First-principles data

We ran MACE-MPA-0+D3(BJ) (machine-learned potential) on monoclinic Sc<sub>3</sub>Y<sub>2</sub>N<sub>5</sub> (C2/m) (biaxially strained by +1.5% in the (001) plane) and found that its volume is 12.9 Å³ per atom.
When trigonal ordered Zr<sub>0.5</sub>Ti<sub>0.5</sub>S<sub>2</sub> (P-3m1) is calculated with MACE-MPA-0+D3(BJ) (machine-learned potential), the volume is 20.6 Å³ per atom.
We ran GGA-PBEsol on tetragonal Sr<sub>2</sub>AsF (P4/mmm) (biaxially strained by -2% in the (001) plane) and found that its volume is 24.6 Å³ per atom.
We ran MACE-MPA-0 (machine-learned potential) on tetragonal Ga<sub>6</sub>SrNa (P4/mmm) and found that its volume is 21.6 Å³ per atom.